Computed values

## clean Cu(111), N atom (bonded to 2 C and Si, and to Cu of the surface; one of 2 alike) of intact adsorbed SiMe(NMe2)3, 1.14 nm⁻² coverage
r2SCAN ΔSCF on r2SCAN+rVV10 geometries results
remark: not checked against measurements
initial-state part of the N 1s shift (relative to N bonded to 2 C and Si in gaseous SiMe(NMe2)3, after adding the adsorbate-free surface's work function): 2.78 eV

## (111) face of TiN with a full O adlayer, one-third H-capped, occupying the positions of the missing next N layer, N atom (in C12H35HfN4; bonded to 2 C and Hf) of reacted Hf(NEtMe)4 (turned into C12H35HfN4 (with H3 from the slab, on O)), 0.62 nm⁻² coverage
r2SCAN ΔSCF on r2SCAN+rVV10 geometries results
remark: not checked against measurements; an idealized termination; other products may be lower
initial-state part of the N 1s shift (relative to N bonded to 2 C and Hf in gaseous Hf(NEtMe)4, after adding the adsorbate-free surface's work function): 1.64 eV

## hydroxyl-covered hexagonal La2O3(0001) bearing 10.0 OH groups per square nanometer, N atom (in C8H20N2OTa; bonded to C and Ta; accepting an H bond from O) of the adsorbed product of the step O-Ta(NtBu)(NEt2)2* + H2O → O-Ta(NtBu)(NEt2)(OH)* + HNEt2 (earlier: Ta(NtBu)(NEt2)3 binds at O-H and loses NEt2 as HNEt2), 0.83 nm⁻² coverage
r2SCAN ΔSCF on r2SCAN+rVV10 geometries results
remark: not checked against measurements; one of several forms of this termination; the surface is metastable, as it has a lower form; the product may have lower forms
initial-state part of the N 1s shift (relative to N bonded to C and Ta in gaseous Ta(NtBu)(NEt2)3): -0.92 eV

## amorphous Al2O3 with 7.2 OH per nm², N atom (in NH; bonded to H, and to O of the surface; accepting an H bond from O) of reacted atomic N (turned into NH (with H from the slab, on O)), coverage 0.90 per nm²
r2SCAN ΔSCF on r2SCAN+rVV10 geometries results
remark: not checked against measurements; one small patch, and a learned potential made the glass; the surface is metastable, as it has a lower form; other products may be lower; about the mean of a spin-split line
N 1s initial-state shift vs. N bound to 3 H in NH3(g): 1.85 eV